Task: estimate the r2SCAN result for RbSrBeF5 (space group #156).
Answer: largest coupling of a longitudinal thickness vibration 1.3 %, largest longitudinal piezoelectric strain coefficient 6.6 pC/N, largest longitudinal piezoelectric stress coefficient 0.27 C/m², largest transverse coefficient e31,f of a clamped film 0.27 C/m², largest longitudinal piezoelectric voltage coefficient 80.4 mV m/N and largest harvesting figure e31,f²/ε 0.8 GPa

Task: estimate the r2SCAN result for TaBO4 (space group I41/amd).
Answer: electronic permittivity 4.78, lowest optical vibration 162 cm⁻¹, highest vibration at Γ, with the longitudinal shift 1164 cm⁻¹ and width of negative permittivity between 770 and 1250 cm⁻¹ 93 cm⁻¹

Task: estimate the HSE06 result for BaTlPbH (space group #156).
Answer: volume 29 Å³ per atom

Task: estimate the r2SCAN result for GeMoN2S (space group P3m1).
Answer: energy of formation -0.5 eV per atom